At the r²SCAN+rVV10 level, a surface O atom (bonded to 2 Ti, and to Mo of the adsorbate; 0.9 Å below the adsorbate-free surface's top heavy atom) beside intact adsorbed MoO2Cl2 on hydroxylated anatase TiO$_{2}$(001) slab with 4.7 terminally bound OH per nm² of surface (adsorbate coverage of 0.78 per nm²) (remark: the real surface's full reconstruction is left out) shows a shortest O–Ti bond length of 2.01 Å, a largest bond length d(O–Ti) of 2.07 Å and a substrate–adsorbate bond distance d(O–Mo) of 1.93 Å.
According to r²SCAN+rVV10, an O atom (bonded to 3 Ti of the surface) of reacted acetylacetone (enol) (split into C5H7O (on Ti), O (on Ti) and H (on Ti)) on clean Ti(0001) surface (adsorbate coverage of 0.84 per nm²) (remark: other products may be lower) has a shortest O(adsorbate)–Ti(surface) bond length of 1.85 Å, a d$_{max}$(O–Ti_surf) of 2.08 Å and a height relative to the topmost heavy atom of the surface before adsorption of 1.1 Å.